{"compound": "ordered Zr0.5Hf0.5S1.5Te0.5", "space_group": "P3m1", "method": "r2SCAN+rVV10", "minimum optical phonon frequency ω_min at the Γ point (imaginary modes negative) [cm^-1]": 18.26}
{"compound": "AlB2N3", "space_group": "Cm", "system": "[100] axis strained uniaxially by -2%", "method": "rev-vdW-DF2", "cell volume per atom [Å^3/atom]": 8.5}